Calculated properties

According to HSE06+D3(BJ), a neutral Br-on-S antisite in LuSBr in Pmmn (24-atom cell, from the pure elements) (remark: doubtful: it includes the strain energy of another functional's geometry) has a ΔEf of 1.9 eV.
At the DFT-r2SCAN level, monoclinic Sc5GaN6 (010) in C2/m (9.4 Å film) shows a γ_surf of 2.7 J/m².
At the DFT-PBEsol level, Cl substituting for N (site 4 of 7) in Ta2Nb3V2N7 in P3m1 (14.3% Cl) (remark: doubtful) shows a total spin moment ms of the cell of 0.164 μ_B and a largest single-site spin moment (m_max) of 0.108 μ_B.
At the DFT-r2SCAN level, rhombohedral BaIrGa2 (11-20) in R-3m (12.8 Å film) shows an average nearest-neighbor distance of 2.718 Å, a film thickness measured between the outermost atomic centers of 11.61 Å and a minimum interatomic distance of 2.453 Å.
According to DFT-PBEsol, the O_C defect in rhombohedral Sn2Si7C in R3m (1 in 4) has a density of states within about 0.4 eV of the Fermi energy of 0.140 states/eV per atom.
At the PET-OMat-S (machine-learned potential) level, orthorhombic Mg2Pd2Ag9Au3 in Amm2 shows a formation energy per atom of -0.2 eV per atom.
At the DFT-PBEsol level, a film with its surfaces parallel to the (001) planes of TiPd2 (about 9 Å thick, with Co for the outermost Pd) shows a WF of 4.4 eV.
According to DFT-PBEsol, tetragonal Ge2C (110) in I4_1/amd (7.4 Å film) has a γ_surf of 1.4 J/m².